r2SCAN+rVV10 run on orthorhombic RaGa2Se4 (space group Cccm) finished: E_f = -1.25 eV atom⁻¹
DFT-r2SCAN run on Na2H2S (space group I4/mmm) finished: E_f = -0.72 eV atom⁻¹
DFT-r2SCAN run on CaCeH5 (space group I41md) finished: E_f = -0.64 eV atom⁻¹
DFT-r2SCAN run on orthorhombic NbPt5 (space group Cmmm) finished: E_f = -0.52 eV atom⁻¹